DFT results

InI7 [P-1] | r2SCAN+rVV10 | magnetic moment: 0.00 μB per atom
ilmenite-type LiNbO3 [R-3] | optB86b-vdW | magnetic moment: 0.00 μB per atom
orthorhombic AuGeTe [Pmn21] | optB86b-vdW | magnetic moment: 0.00 μB per atom
hexagonal TaGe2 [P6222] | r2SCAN | magnetic moment: 0.00 μB per atom
I-Cu2MoS4 [I-42m] | r2SCAN+rVV10 | magnetic moment: 0.00 μB per atom
rhombohedral LuScN2 [R-3m] | r2SCAN | magnetic moment: 0.00 μB per atom
MgNiGa4 [Cmcm] | r2SCAN | magnetic moment: 0.00 μB per atom
tetragonal La2ZnO4 [P42/ncm] | HSE06 | magnetic moment: 0.00 μB per atom